First-principles data

[DFT (r2SCAN)] Ag3SbO4 (C2/c) (remark: doubtful: two programs disagree under PBEsol): formation energy per atom = -0.69 eV/atom
[HISS] tetragonal Ni4Cu5 (I4/mmm, No. 139) (remark: doubtful): average volume per atom = 12.2 Å³/atom
[DFT-PBEsol] trigonal MnFe2Co4Pt2 (P3m1, No. 156), ε_biax = +2% in the (0001) plane: N(E) within ~0.2 eV of E_F = 1.166 states/eV per atom, spin polarisation near the Fermi level = -37.03 %, largest on-site spin moment = 2.793 μB, strain energy per atom = 8.619 meV/atom, ⟨σ_∥⟩ (tension positive) = 6.112 GPa
[r2SCAN-L] orthorhombic Rh2NiCuAl4 (Amm2, No. 38), at 5 gigapascals: calculated energy gap = 0.00 eV
[RPA@r2SCAN] trigonal SrB2O3F2 (P31m, No. 157): formation energy per atom = -3.19 eV/atom
[SevenNet-0 (machine-learned potential)] Ti4N3 (I4/mmm): lowest zone-center optical phonon frequency (negative if imaginary) = 184.8 cm-1
[DFT-PBEsol] orthorhombic Cu2CdSnTe4 (Aem2, No. 39) (remark: doubtful: it relaxed to a cell whose proportions differ from the given one's by over 8%): average volume per atom = 29.6 Å³/atom
[PET-MAD-S 1.6+D3(BJ) (machine-learned potential)] rhombohedral butter of arsenic (AsCl3) (R-3, No. 148), at 8 gigapascals (remark: without LO-TO splitting): maximum zone-center phonon frequency (no LO-TO splitting) = 383 cm-1
[DFT-PBEsol] tetragonal Fe4Ir3Ni (I4/mmm, No. 139) (remark: not the ground state): magnetic moment per atom = 1.14 μB/atom
[r2SCAN+rVV10] trigonal NbWSe2Te2 (P3m1, No. 156): lattice parameter a = 3.502 Å, cell parameter along the c axis = 27.19 Å, density = 7.935 g/cm³, mean nearest-neighbour distance = 2.650 Å, shortest Te nearest-neighbour distance = 2.718 Å, maximum first-shell bond length around tellurium = 2.794 Å
[DFT (r2SCAN)] rhombohedral InAl3Sb2As2 (R3m, No. 160), ε_biax = -1.5% in the (0001) plane: strain energy per atom = 5.088 meV/atom, ⟨σ_∥⟩ (tension positive) = -2.013 GPa
[WC] rhombohedral NaLi2WF6 (R-3, No. 148) (remark: doubtful: a missing or small moment may come from starting with too little spin, or none): calculated energy gap = 0.00 eV